compound, symmetry, case, method, remark, electron mobility (μ_e) in the PD [cm2/V·s], mobility μ_p of holes in the photodiode material [cm2/V·s]
PdTeBr₂, "P1̄, triclinic", -, AMSET (on HSE06's bands), -, 40.3, 13.5
BiO₂, "C2/c, monoclinic", -, AMSET (on r2SCAN's bands), -, 21.5, 2.7
ThPr₂S₅, "Pnma, orthorhombic", -, AMSET (on r2SCAN's bands), -, 27.6, 14.1
LiAgGeF6, P-31c, -, AMSET (on r2SCAN's bands), -, 11.1, 0.2
orthorhombic Bi₂S₃, -, -, AMSET (on HSE06's bands), -, 25.8, 7.7
Hg3ZrS2Cl6, P21/c, "wavelength: 266, thickness: 1000, diameter: 30, bias: 2, gap: HSE06, bands: hse06", AMSET (on HSE06's bands), -, 3.2, 0.9
CaB₂C₆, "Amm2, orthorhombic", "wavelength: 850, thickness: 800, diameter: 10, bias: 2.8, gap: HSE06, bands: hse06", AMSET (on HSE06's bands), -, 504.8, 630.1
Rb8SnO6, P63cm, -, AMSET (on r2SCAN's bands), -, 21.5, 0.1
Cs₂Se₃, "Cmc2₁, orthorhombic", "wavelength: 670, thickness: 2000, diameter: 20, bias: 3, gap: HSE06, bands: semilocal, shift: 0.5", AMSET (on r2SCAN's bands), with an input set by hand, 16.3, 0.9
GaInSeS, "P3̄m1, trigonal", -, AMSET (on r2SCAN's bands), -, 510.9, 81.8
La3Ga5O12, Ia-3d, -, AMSET (on r2SCAN's bands), -, 122.3, 4.3
CdMg₅S₆, "P31m, trigonal", "wavelength: 355, thickness: 2000, diameter: 80, bias: 5, gap: HSE06, bands: semilocal", AMSET (on r2SCAN's bands), -, 120.4, 6.5
CoAsS, "P2₁3, cubic", -, AMSET (on r2SCAN's bands), -, 39.6, 357.0
AlZn₂O₂N, "Cmc2₁, orthorhombic", -, AMSET (on r2SCAN's bands), -, 242.1, 18.3
OsSbS, "P2₁/c, monoclinic", -, AMSET (on r2SCAN's bands), -, 17.4, 46.7
Bi2SiO5, Cmc21, -, AMSET (on r2SCAN's bands), -, 14.0, 4.1